Simulation summary

the copper titanium selenide Cu4TiSe4 (I-42m, No. 121) was studied in DFT-r2SCAN, where its largest longitudinal e equals 0.11 C/m², its largest longitudinal d equals 1.6 pC/N, its largest shear d equals 4.0 pC/N, its size of hydrostatic d equals 0.0 pC/N, its largest longitudinal g equals 16.9 mV m/N and its largest thickness coupling k2 equals 0.1 %. Li2CoW2O8 (P-1) was studied in r2SCAN+U, where its rms displacement along one axis at 0 K (Li) equals 0.086 Å, its rms displacement along one axis at 0 K (Co) equals 0.041 Å, its rms displacement along one axis at 0 K (W) equals 0.027 Å and its rms displacement along one axis at 0 K (O) equals 0.055 Å. Within r2SCAN+rVV10, YCl4 (C2/m) (remark: without LO-TO splitting) is found to have a highest zone-center phonon frequency of 534 cm⁻¹. the aluminum vanadium fluoride Al2VF9 (P-3m1, No. 164) was studied in DFT-HSE06, where its electronic permittivity equals 1.97, its refractive index equals 1.40, its birefringence equals 0.001, its reflectance below the gap equals 0.028 and its electronic polarisability equals 8.77 Å³ per formula unit. Valence-band holes in potassium zirconium oxide K2ZrO3 (Pnma, No. 62) was studied in r2SCAN+SOC, where its Seebeck coefficient at 300 K (doping 1e+18 per cm³) equals 671 μV/K, its Seebeck coefficient at 300 K (doping 1e+19 per cm³) equals 473 μV/K, its Seebeck coefficient at 300 K (doping 1e+20 per cm³) equals 277 μV/K and its Seebeck coefficient at 300 K (doping 1e+21 per cm³) equals 101 μV/K. Within DFT-HSE06, the strontium vanadium oxide Sr3VO6 (Cmc21, No. 36) is found to have an electronic permittivity of 5.07, a refractive index of 2.25, a birefringence of 1.309, a reflectance below the gap of 0.148 and an electronic polarisability of 22.9 Å³ per formula unit. the silver copper tantalum selenide AgCu2TaSe4 (P-42m, No. 111) was studied in r2SCAN+SOC, where its undoped carriers of each sign (900 K) equals 6.7e+15 per cm³. Holes in CdP4 (P21/c) was studied in HSE06+SOC, where its Seebeck coefficient at 600 K (doping 1e+18 per cm³) equals 491 μV/K, its Seebeck coefficient at 600 K (doping 1e+19 per cm³) equals 304 μV/K, its Seebeck coefficient at 600 K (doping 1e+20 per cm³) equals 172 μV/K and its Seebeck coefficient at 600 K (doping 1e+21 per cm³) equals 67 μV/K. Within DFT-r2SCAN, BaAlSi4O3N5 (Cmc21) is found to have a strongest infrared line of 875 cm-1, a strongest infrared line's intensity of 2059 km/mol, a total infrared intensity of 13964 km/mol and a highest polar longitudinal frequency of 1193 cm-1. Electrons in Sr3MgTa2O9 (P-3m1) was studied in r2SCAN+SOC, where its highest power factor over relaxation time (300 K) equals 8.4 ×10¹⁰ W/(m K² s), its highest power factor over relaxation time (600 K) equals 28 ×10¹⁰ W/(m K² s) and its highest power factor over relaxation time (900 K) equals 49 ×10¹⁰ W/(m K² s). ε-Fe2N-type CW2 (calculated at 600 K) was studied in DFT-r2SCAN, where its cubic forces at classical thermal displacements percent of harmonic equals 19, its four phonon percent of heat carrying phonons scattering equals 14 and its tunnelling percent of conductivity equals 2. Within HSE06+SOC, CB electrons in Ga3Ge2NbO14Sr3 (P321, No. 150) is found to have a Seebeck coefficient at 900 K (doping 1e+18 per cm³) of -678 μV/K, a Seebeck coefficient at 900 K (doping 1e+19 per cm³) of -480 μV/K, a Seebeck coefficient at 900 K (doping 1e+20 per cm³) of -286 μV/K and a Seebeck coefficient at 900 K (doping 1e+21 per cm³) of -114 μV/K. Within DFT-r2SCAN, marcasite-type FeP2 (calculated at 600 K) is found to have a median free path (heat carriers) of 27 nm, a median speed (heat carriers) of 3.8 km/s and a median lifetime (heat carriers) of 7.3 ps. Within r2SCAN+SOC, holes in La2ZnPdO6 (P21/c) is found to have a highest power factor over relaxation time (300 K) of 11 ×10¹⁰ W/(m K² s), a highest power factor over relaxation time (600 K) of 16 ×10¹⁰ W/(m K² s) and a highest power factor over relaxation time (900 K) of 17 ×10¹⁰ W/(m K² s). Within r2SCAN+SOC, valence-band holes in orthorhombic BaNb2O6 (C2221, No. 20) (remark: The holes are so heavy that they may hop rather than move in bands, which the calculation assumes) is found to have a Seebeck coefficient at 900 K (doping 1e+18 per cm³) of 823 μV/K, a Seebeck coefficient at 900 K (doping 1e+19 per cm³) of 624 μV/K, a Seebeck coefficient at 900 K (doping 1e+20 per cm³) of 426 μV/K and a Seebeck coefficient at 900 K (doping 1e+21 per cm³) of 229 μV/K. Within DFT-r2SCAN, intermetallic ScZn2 (P63/mmc, No. 194) is found to have a superconducting gap of 0.12 meV, a London penetration depth of 73 nm, a coherence length of 340 nm, a Sommerfeld coefficient with phonon enhancement of 8.2 mJ/(K² mol of formula units), a states of both spins at Fermi level of 0.80 per eV per atom and a plasma energy of 3.3 eV. Within r2SCAN+U, the magnesium nickel oxide Mg7NiO8 (P4/mmm, No. 123) (calculated at 600 K) is found to have a lattice thermal conductivity within one 100 nm grain (a) of 9.6 W/(m K), a lattice thermal conductivity within one 100 nm grain (b) of 9.6 W/(m K) and a lattice thermal conductivity within one 100 nm grain (c) of 8.6 W/(m K). CdCl2-type Cl2Ni (calculated at 300 K) was studied in r2SCAN+U+rVV10, where its median speed (heat carriers along the best direction) equals 2.4 km/s and its median lifetime (heat carriers along the best direction) equals 6.0 ps. Within DFT-r2SCAN, BCuS2 (I-42d, No. 122) (calculated at 300 K) is found to have a frequency below which heat is carried (50%) of 54 cm-1 and a frequency below which heat is carried (90%) of 101 cm-1. Within HSE06+SOC, valence-band holes in BaF7P (P-1, No. 2) is found to have a Seebeck coefficient at 600 K (doping 1e+18 per cm³) of 742 μV/K, a Seebeck coefficient at 600 K (doping 1e+19 per cm³) of 543 μV/K, a Seebeck coefficient at 600 K (doping 1e+20 per cm³) of 344 μV/K and a Seebeck coefficient at 600 K (doping 1e+21 per cm³) of 133 μV/K. In2S3Si (P-1, No. 2) was studied in r2SCAN and r2SCAN+rVV10, where its highest polar longitudinal frequency equals 572 cm-1. Ca2BiO2(AsO4) (Cmc21) was studied in DFT-r2SCAN, where its percent change of axes for 1 percent of volume (a) equals 0.31, its percent change of axes for 1 percent of volume (b) equals 0.59 and its percent change of axes for 1 percent of volume (c) equals 0.09. Within r2SCAN+SOC, CB electrons in Ca6Se5Te (C2/m, No. 12) is found to have a Seebeck coefficient at 600 K (doping 1e+18 per cm³) of -584 μV/K, a Seebeck coefficient at 600 K (doping 1e+19 per cm³) of -387 μV/K, a Seebeck coefficient at 600 K (doping 1e+20 per cm³) of -197 μV/K and a Seebeck coefficient at 600 K (doping 1e+21 per cm³) of -57 μV/K. Within DFT-r2SCAN, Ba3SrRe2O9 (P63/m) is found to have an energy above hull of 15 meV/atom, a cohesive energy of 5.81 eV/atom, a density of 7.26 g/cm³ and a formation energy with spin-orbit coupling of -2.562 eV/atom.